Calculated properties

With DFT-PBE, we obtain for TaWO4 (space group Cmmm) a volume of 11.6 Å³/atom.
With DFT-PBEsol, we obtain for YGa2ScN4 (space group P-42m) a volume of 13.6 Å³/atom.